Computed values

ωB97M-V/C-PCM//B3LYP-D4 run on aqueous-phase Si–O bond breaking by HF in the Si(OH)₃-OC₂H₅ cluster modelling deposited SiO₂, 1 M etchant, 3 more waters treated explicitly, associative channel (remark: this method missed its lab check) finished: Gibbs energy of the reactant complex relative to the separated reactants (25 °C) = 17.1 kJ/mol, Gibbs energy of the first transition state relative to the separated reactants (Si-F forms, 25 °C) = 71.4 kJ/mol, Gibbs energy of the first intermediate relative to the separated reactants (adduct, 25 °C) = 55.8 kJ/mol, Gibbs energy of the second intermediate relative to the separated reactants (adduct, 25 °C) = 17.6 kJ/mol, Gibbs energy of the third transition state relative to the separated reactants (Si-O breaks, 25 °C) = 23.1 kJ/mol, Gibbs energy of the product complex relative to the separated reactants (25 °C) = -5.5 kJ/mol
r2SCAN with half a core hole run on amorphous oxide with a metal composition of In:Ga:Zn = 10:1:1, O atom (neighbours In at 2.13 Å (which has 4 O), In at 2.21 Å (5 O), In at 2.38 Å (6 O), In at 2.40 Å (5 O); 2.5 Å from the defect) at an O vacancy (charge +2; the missing O was bonded to 4 In; nearest metals In at 2.3 Å, In at 2.5 Å, In at 2.5 Å, In at 3.1 Å and In at 3.6 Å) (remark: such values missed their lab check; a learned potential made the glass) finished: shift of the onset of the O K-edge absorption (relative to the same atom without the defect) = -0.11 eV, shift of the centroid of the O K-edge absorption (relative to the same atom without the defect) = -0.44 eV
PBEsol with a finer k-mesh on r2SCAN+rVV10 geometries run on tetragonal P4mm KNbO₃(001) ferroelectric capacitor with Fe(001) electrodes under short-circuit boundary conditions, monodomain ferroelectric of 17 cation planes with NbO₂ terminations, bcc iron epitaxially strained to it, atomically sharp interfaces (remark: the same calculation in r2SCAN+rVV10 missed its lab check; sensitive to the k-mesh; carriers spilled into the film in r2SCAN+rVV10, so barriers and fields reflect a pinned band edge, not the interface; includes any change in the interface's bonding) finished: change in the electron barrier on polarization switching (pointing away from the electrode minus toward it) = 0.51 eV
DD-PBE0 on HSE06 geometries run on monoclinic hafnium(IV) oxide, Ca–Ta complex (CaHf–TaHf), charge -2, spin 1/2, about C1 symmetry, nucleus: O with 1 Ta at 2.04 Å and 2 Hf at 2.06 to 2.12 Å, 2.04 Å from the atom with the most spin finished: isotropic ¹⁷O hyperfine coupling a = 3.34 MHz, axial ¹⁷O hyperfine coupling b (A∥ = a + 2b) = -3.37 MHz, net spin on the atom (in its Voronoi cell) = 0.039 electrons